Crystal	Symmetry	Theory	Calculated smallest direct gap [eV]
orthorhombic sodium cuprate(III) (NaCuO2)	Cmc21	PBE+D3	1.416